Crystal, Space group, System, Method, Remark, Result, experiment
InGaY2N4, R3m, -, PBEsol, -, Debye temperature from elastic wave velocities 335.6 K, -
GaOCl, P21/m, -, HSE06+D3, doubtful: it relaxed to a cell whose proportions differ from the given one's by over 8%, volume 19.8 Å^3/atom, -
HfSiO4, P63mc, -, GW (G0W0 from HSE06), -, computed band-gap energy 7.48 eV, HfSiO4 (amorphous): band gap 6.0 eV
TiSn2O6, P-31m, -, r2SCAN, -, volume 11.3 Å^3/atom, -
LaInAl2N4, I-4, -, LDA, -, E_f -1.13 eV/atom, -
Ba2ZrSnO6, Fm-3m, -, vdW-DF3-opt1, -, highest zone-center phonon frequency of the computed cell 772.5 cm⁻¹, -
BaSrPtSi, R3m, -, SCAN, -, E_f -0.82 eV/atom, -
B2NP, P-4m2, "(110) biaxial strain, ε = +1.2%", PET-OMat-S (machine-learned potential), -, volume 8.8 Å^3/atom, -